Computed values

According to rev-vdW-DF2, CHOH* → COH* + H* on Ru(10-15) has a d_TS(C-H), breaking bond of 1.42 angstrom, an abs(ν_imag) at the TS, rigid slab of 498 cm-1, a net QTAIM charge on the adsorbate in the transition state of -0.32 e and a ZPVE correction to the forward barrier height of -0.11 eV.

At the rev-vdW-DF2 level, H loss from cyclo[C(CH2CH3)CH2CH2CH2CH]* to the surface, giving cyclo[C(CH2CH3)CH2CH2CHCH]* + H*, on Ir(111) shows a d_TS(C-H), breaking bond of 1.49 angstrom, an abs(ν_imag) at the TS, rigid slab of 690 cm-1, a net QTAIM charge on the adsorbate in the transition state of -0.03 e and a ZPVE correction to the forward barrier height of -0.13 eV.

According to rev-vdW-DF2, the reaction Mo(C6H6)2* → Mo(cyclo[CCHCHCHCHCH])(C6H6)* + H* on Mo(110) precovered with 1.7 C6H6 per nm² (1.75 nm² of surface per periodic cell) has a d_TS(C-H), breaking bond of 1.63 angstrom, an abs(ν_imag) at the TS, rigid slab of 1018 cm-1, a net QTAIM charge on the adsorbate in the transition state of -1.16 e and a ZPVE correction to the forward barrier height of -0.17 eV.